| Compound | Space group | System | Method | Remark | Result |
|---|---|---|---|---|---|
| rutile TiO2 with 2 Sn for Ti in 8 formula units | - | one quasi-random cell, stress-free, space group P1, the ideal rutile cell's axes a ≤ b | PBEsol on r2SCAN+rVV10 geometries | this method missed its lab check | ε_∞ along a 6.37; ion-clamped dielectric constant along b 6.35; clamped-ion dielectric constant in the c direction 7.41 |
| monoclinic hafnium oxide | P2₁/c | rhodium substituting for hafnium, overall spin moment 1 μB when the defect charge is -2, 0 μB when it is -3, metastable arrangement when it is -2 | DFT (r2SCAN) | the host also self-traps holes; such barriers missed their lab check, and real ones can be far lower | nonradiative hole capture barrier in the Marcus approximation, charge state -3 before capture 1.75 eV |
| BN | F-43m | interstitial C | hybrid DFT (HSE06) | a lower state may be missing; the host's gap may be too narrow; this method missed its lab check | ε(2+/+) − E_v 1.07 eV; E_c − ε(2+/+) 4.72 eV; ε(+/0) − E_v 2.39 eV; E_c − ε(+/0) 3.40 eV; ε(0/-) − E_v 4.14 eV; E_c − ε(0/-) 1.65 eV |
| elementary step CHCH(O)CHC* + O* → CCHCH(C)O* + OH* on Ru(0001) | - | - | RPBE//rev-vdW-DF2 | - | activation barrier from reactants adsorbed at infinite separation 1.53 eV |
| gas-phase reaction GaMe2(O2CH) → GaHMe2 + CO2 | - | - | CCSD(T)//PBE0-D3(BJ) | not checked against measurements | single-step barrier height in enthalpy at 298 K 157.7 kJ/mol |
| α-quartz silica | - | nitrogen interstitial, charge 0, spin 1/2, about C1 symmetry, nucleus: N with 1 O at 1.31 Å and 2 Si at 1.74 Å, part of the defect, 1.31 Å from the atom with the most spin | PBEsol on HSE06 geometries | - | a_iso(¹⁴N) 4.60 MHz; dipolar hyperfine coupling T of ¹⁴N (A∥ = A_iso + 2T) 19.3 MHz; C_Q(¹⁴N) 3.57 MHz; Voronoi atomic spin population ρ 0.372 electrons |
| antipolar orthorhombic (Pbca) ZrO₂ with Sn on 6.25% of cation sites and uncompensated O vacancies on 3.12% of O sites | - | fully relaxed Zr₃₀Sn₂O₆₂ supercell, one special quasi-random structure | DFT-PBEsol | not checked against measurements | energy above the polar orthorhombic phase (Pca2_1) -7.0 meV per formula unit |
| vapor-phase conversion of Ti(CH₃)Cl₃ and BH₃ into TiH(CH₃)Cl₂ and BH₂Cl by exchange of ligands | - | - | ωB97X-D3(BJ) | - | entropy change of the reaction at 298 K and 1 bar 31.6 J/(mol K); ZPE contribution to the enthalpy of reaction -2.7 kJ/mol |
| single F-for-O substitution in an amorphous oxide with cation composition In:Ga:Zn = 3:1:1 | - | oxygen site, original nearest neighbors: Ga 1.83 Å, In 2.07 Å, In 2.20 Å | DFT (r2SCAN) | a learned potential made the glass; not checked against measurements; one site in one model; includes a lasting rearrangement of the glass | E_c − ε(+/-) -1.48 eV |
| rutile TiO2 with 2 Mg for Ti and 4 Ta for Ti in 12 formula units | - | lowest arrangement found, stress-free, space group Cmmm, the ideal rutile cell's axes a ≤ b | DFT-PBEsol | not checked against measurements | lattice parameter a 4.651 angstrom; lattice constant b 4.651 angstrom; unit-cell dimension c 3.015 angstrom; V_f.u. 32.61 Å^3 |
| substitutional N on an O site with added F near the amorphous Al₂O₃/amorphous InGaZnO₄ interface | - | 0.2 Å deep in a-InGaZnO₄, measured from interface 1 | DFT (r2SCAN) | one site in one model; includes a wider rearrangement of the stack; its depth differs with its charge; not checked against measurements | E_b(F) referenced to F interstitial 6.3 Å inside a-InGaZnO₄, bound > 0, E_F = E_V of a-InGaZnO₄ 2.62 eV; binding energy relative to interstitial F 6.3 Å into amorphous InGaZnO₄, bound positive, midgap Fermi level of amorphous InGaZnO₄ 2.64 eV; F binding energy relative to interstitial F 6.3 Å into a-InGaZnO₄, positive if bound, E_F at the CBM of a-InGaZnO₄ 0.16 eV |
| palladium–lanthanum neutral-atom pair in isolation | - | lowest state found, head-on (180° c.m. scattering), c.m. energies | scalar-relativistic PBE0 | not checked against measurements | r_min at 1000 eV 0.722 angstrom; r_min at 3000 eV 0.524 angstrom |
| a-InGaZnO₄ (cooling rate 3 K/ps) | - | In atom (neighbours O at 2.05, 2.11, 2.17, 2.18 and 2.25 Å; nearest metal Zn at 3.09 Å; 4.02 Å from the defect) at interstitial H (charge 0; as H on metal; nearest metals In at 2.0 Å, Ga at 2.1 Å, Ga at 2.7 Å, Ga at 2.7 Å and In at 2.8 Å) | DFT (r2SCAN) | a learned potential made the glass; the structure isn't a minimum in HSE06; this form is never the stable one in HSE06 | integrated s spin density within the atom's PAW sphere -0.001 electrons; p-electron spin moment of the atom within its PAW sphere 0.000 electrons; d-orbital spin population in the atom's PAW sphere 0.001 electrons |
| diamond cubic silicon | - | lattice vacancy complexed with an oxygen interstitial, charge +1, spin 1/2, about C2v symmetry, nucleus: Si with 3 Si at 2.32 to 2.33 Å, with the most spin, mean of 2 alike | r2SCAN on HSE06 geometries | the isotropic part lacks core polarization | ²⁹Si isotropic hyperfine coupling constant -115 MHz; silicon-29 dipolar hyperfine coupling constant (A∥ − A_iso)/2 -38.4 MHz |
| the gas-phase dissociative ionization e⁻ + nOctSH → CH3CH2CH2CH2CH2CH2CH2CH2⁺ (rearranged) + SH + 2 e⁻ | - | parent molecule: 1-octanethiol | r2SCAN-D4//ωB97X-D3(BJ) | not checked against measurements | 0 K thermochemical limit for the reaction 9.75 eV |
| β-Si₃N₄(0001) with 6.0 OH/nm² and 6.0 NH/nm² | - | MoF6 adsorbed, surface cell area 1.50 nm² | transition-state theory on optB88-vdW//r2SCAN+rVV10 | not checked against measurements; includes a surface proton's move; the slab has a lower form | Arrhenius activation energy of molecular desorption at 250 °C 0.56 eV; log10 of the molecular desorption rate constant in s⁻¹ at 150 °C 10.3; log10 of the molecular desorption rate constant in s⁻¹ at 250 °C 11.6; log10 of the molecular desorption rate constant in s⁻¹ at 350 °C 12.5; log10 of the molecular desorption rate constant in s⁻¹ at 450 °C 13.1 |
| an isolated pair of neutral H and Rb atoms | - | lowest electronic state found, spin-unrestricted | scalar-relativistic r2SCAN | - | ⟨S²⟩ at 2 Å 0.00 |
| Nb_6 on single-layer WSe₂ | - | unreacted with the surface | HSE06+D3(BJ)//r2SCAN+rVV10 | the same calculation in r2SCAN+rVV10 missed its lab check | energy of the heaped or upright form less the flat-lying form -2.29 eV |
| amorphous Al2O3 with 7.2 OH per nm² | - | Mo(CO)6 adsorbed on a full inhibitor layer of pivalic acid (bound by tBuCOOH + OH* → C5H9O2* + H2O; 3.6 per nm²), less one molecule per cell,, 1.11 nm² cell, gas at 10 Pa | transition-state theory on optB88-vdW//r2SCAN+rVV10 | not checked against measurements; one patch of a glass that a learned potential made; the slab has a lower form; with estimated vibrations | log10 θ_eq of the intact molecule at 250 °C, neglecting reactions -6.6 |
| the gas-phase oxidative addition Co(CH2CHCH2)(CO)2 + SiH4 → CoH(CH2CHCH2)(SiH3)(CO)2 | - | - | transition-state theory with Eckart tunneling on r2SCAN-D4//ωB97X-D3(BJ) | the same calculation in ωB97M-V missed its lab check on rates; part of the path wasn't followed, so the barrier may be higher; overstated, as the saddle lies below the reactants; may be far slower at low pressure | log10 of the high-pressure-limit rate constant (cm³ molecule⁻¹ s⁻¹) at 100 °C -10.6; log10 of the high-pressure-limit rate constant (cm³ molecule⁻¹ s⁻¹) at 200 °C -11.3; log10 of the high-pressure-limit rate constant (cm³ molecule⁻¹ s⁻¹) at 300 °C -11.7; log10 of the high-pressure-limit rate constant (cm³ molecule⁻¹ s⁻¹) at 400 °C -11.9 |
| Si-Si bond cleavage by aqueous HF₂⁻ at SiH₂-SiH₂ in the SiH₂(SiH₂)₄ ring cluster model of amorphous silicon | - | 3 extra explicit H2O, [etchant] = 1 M, associative alternative to the lowest pathway found | PBE0-D3(BJ)/SMD//B3LYP-D4 | this method missed its lab check; rough, as a constrained structure stands in for a saddle | Δ‡G at 25 °C (greatest increase from the reactants or any preceding local minimum) 92.8 kJ/mol |
| thermal ALD of Mo3Si on Si-terminated Mo3Si(110) from MoF6, then SiH2Cl2 | - | doses: 10 Pa for 2 s then 100 Pa for 10 s, with 5 s purges | a mean-field microkinetic model on r2SCAN+rVV10//rev-vdW-DF2 (worse than guessing on published processes) | this model missed its lab check; some by-products' volatility is assumed; saturation is unsure, as dense layers rebuild the surface; self-limited growth, off the film's composition; the amount may depend on the film's assumed reach; the outcome rests on a by-product's vapour pressure, which is very unsure | net per-cycle Mo growth at 200 °C 12 atoms/nm²; net per-cycle Si growth at 200 °C 24 atoms/nm² |
| Si dangling bond (two Si and one O back bonds) near the interface of HfO₂ on Si(001) with a SiO₂ interlayer | - | 0.5 Å into the Si from interface 4, the lower (001) face of Si against SiO2, total charge 0, reaction: Si-H + NH3 → Si-NH2 + H2 | DFT (r2SCAN) | one path at one site in one model; the products have a lower arrangement; not checked against measurements | back-reaction barrier, E_b,rev 1.07 eV; energy of reaction (final minus initial state) 1.63 eV |
| an N dangling bond (backed by three Ga) near the interface of Si3N4 on GaN(1-100) | - | 1.0 Å into the GaN from interface 2, total charge 0, reaction: N• + H2 → N-H + H | LC-ωPBE | one path at one site in one model; not checked against measurements | energy change from the isolated neutral dangling bond and gaseous H₂ to the final state -0.16 eV; reaction energy ΔE_r with non-interacting reactants and non-interacting products -0.29 eV |
| the reaction MoO2Cl2(g) + 3 CH3CH(CH3)OH(g) → Mo(s) + 3 CH3C(CH3)O(g) + 2 HCl(g) + 2 H2O(g) | - | - | r2SCAN+rVV10//rev-vdW-DF2 | this method missed its lab check, putting depositions too far uphill | electronic energy of reaction 2.89 eV; Gibbs reaction energy at 200 °C, all gases at 1 bar each 0.28 eV; Gibbs reaction energy at 300 °C, all gases at 1 bar each -0.19 eV; Gibbs reaction energy at 400 °C, all gases at 1 bar each -0.66 eV |
| missing O atom with Cl added, near the boundary of amorphous SiO₂ on amorphous InGaZnO₄ | - | 6.4 Å deep in a-InGaZnO₄, measured from interface 1 | DFT (r2SCAN) | one site in one model; not checked against measurements | detachment energy of chlorine as a free atom, with the charge state staying at +1 3.90 eV |
| the gas-phase dissociative ionization e⁻ + SiH3O → SiH3 + O⁺ + 2 e⁻ | - | parent molecule: siloxy radical | r2SCAN-D4//ωB97X-D3(BJ) | not checked against measurements | 0 K thermochemical limit for the reaction 18.30 eV |
| gas-phase reaction GeMe3(SH) → GeMe3 + SH | - | - | a collision-limit estimate on CCSD(T)//PBE0-D3(BJ) | not checked against measurements | log10 of the upper-bound first-order rate constant (s⁻¹) in the high-pressure limit at 200 °C -21.0; log10 of the upper-bound first-order rate constant (s⁻¹) in the high-pressure limit at 300 °C -14.4; log10 of the upper-bound first-order rate constant (s⁻¹) in the high-pressure limit at 400 °C -9.7 |
| TiO₂ (rutile phase, 8-f.u. supercell, 1 Ti replaced with Si) | - | (101) epi layer, fully strained to MoO₂, sp. gr. P1, a, b, c directions of the ideal rutile cell | DFT-PBEsol | not checked against measurements; the cell is polar, so this may be a frozen ferroelectric's response; undoped rutile TiO2 comes out much too soft; includes local shifts around the defects | polarization P from ionic displacements and formal charges 4.4 μC/cm² |
| the reaction Al(N(CH3)2)3Br* → Al(N(CH3)2)2Br* + N(CH3)2* on Al/Sc-terminated Al3Sc(111) | - | - | rev-vdW-DF2 | this method missed its lab check | activation barrier relative to the adsorbed reactant 0.63 eV |
| bare W(110) | - | reaction HfCp2Me2 → Hf(C5H5)2Me* + Me* (HfCp2Me2 = bis(cyclopentadienyl)dimethylhafnium) at a full inhibitor layer of 3-hexyne (bound by hexyne → C6H9* + ½ H2; 3.4 per nm²), 1.48 nm² cell | optB88-vdW//r2SCAN+rVV10 | not checked against measurements | E_TS relative to the separated reactants 2.35 eV; activation barrier relative to the adsorbed state 3.11 eV; ΔE‡ shift of the TS level by the inhibitor (inhibited − uninhibited, best site on each) 3.91 eV |
| helium–fluorine neutral-atom pair in isolation | - | zero of energy at infinitely separated atoms, lowest electronic state obtained | scalar-relativistic LDA | not checked against measurements | interatomic potential at 0.05 Å 3831.3 eV; interatomic potential at 0.07 Å 2469.2 eV; interatomic potential at 0.1 Å 1500.9 eV; interatomic potential at 0.125 Å 1072.4 eV; interatomic potential at 0.15 Å 797.5 eV; interatomic potential at 0.2 Å 472.2 eV |